DFT results

According to LDA, Mg3CuS3Se [Cm, monoclinic] (lattice parameters set to Mg3CdS3Se values) has a DOS near EF (about ±0.2 eV) of 0.558 states/eV per atom.
According to PBEsol, Sr2AlGeP [P2_1/m, monoclinic] (lattice parameters set to Ca2AlGeP values) has a DOS near EF (about ±0.2 eV) of 0.045 states/eV per atom.